Formula	Case	Method	Remark	Nuclear quadrupole coupling constant C_Q of ¹⁷O [MHz]
amorphous GaZnO_x (Ga/Zn = 2/1)	O atom (bonded to 2 Ga and 1 Zn; 3.10 Å from the defect) (the lower in coupling of 2 such) at interstitial H (charge +1; as a hydroxyl; nearest metals Zn at 2.4 Å, Ga at 2.4 Å, Ga at 2.6 Å, Zn at 2.6 Å and Ga at 2.8 Å)	HSE06 on r2SCAN geometries	such values missed their lab check; a learned potential made the glass; includes a lasting rearrangement of the glass	-5.95